{"formula": "monoclinic HfO₂", "case": "Ba–F defect pair (Ba_{Hf}–Fᵢ), ground-state configuration in each charge state", "xc": "hybrid DFT (HSE06)", "remark": "it may have changed its form; not checked against measurements", "strain-induced shift in formation energy under -2% in-plane biaxial strain on (001), q = -3, EF = E_VBM [meV]": 725}
{"formula": "rhombohedral LaAlO3", "sg": "R-3c", "case": "Sc on Al's site, in its lowest form at each charge", "xc": "hybrid DFT (HSE06)", "remark": "rough, as the host's stress is far from linear; it may have changed its form; not checked against measurements", "formation enthalpy change of the defect in charge state 0 with -2% equibiaxial strain in the (001) plane [meV]": 485}